[r2SCAN] VCuAl (P4/nmm), -1% biaxial strain in the (100) plane: density of states within about 0.2 eV of the Fermi level = 0.503 states/eV per atom, energy relative to the unstrained cell = 2.017 meV/atom, mean in-plane stress, positive in tension = -2.197 GPa
[r2SCAN] Y2Co2CIn2 (C2/m): density of states within about 0.2 eV of the Fermi level = 0.572 states/eV per atom
[r2SCAN] hexagonal CrS (P6_3/mmc), at the lattice parameters of CrSe: density of states within about 0.2 eV of the Fermi level = 0.440 states/eV per atom, spin polarisation near the Fermi level = 100 %, largest spin moment on one atom = 3.592 μB; vs measured: unstrained CrS (C2/c): ordered moment 3.4 μB (for Cr, 77 K)
[r²SCAN+rVV10] Na2TcF6 (P-3m1) (remark: doubtful: the average over energy may be far from the value at the Fermi level itself, and can even change the other way): density of states within about 0.2 eV of the Fermi level = 1.597 states/eV per atom